First-principles data

1. amorphous Ga2O3, Ga atom (neighbours O at 1.82, 1.85, 1.88 and 1.97 Å; nearest metal Ga at 2.82 Å; 2.32 Å from the defect) at an O vacancy (charge +2; the missing O was bonded to 4 Ga; nearest metals Ga at 2.1 Å, Ga at 2.1 Å, Ga at 2.3 Å, Ga at 2.4 Å and Ga at 3.1 Å): LAK on r2SCAN geometries (remark: such values missed their lab check; a learned potential made the glass) C_Q (e²qQ/h) of ⁷¹Ga 40.4 MHz, ηQ 0.55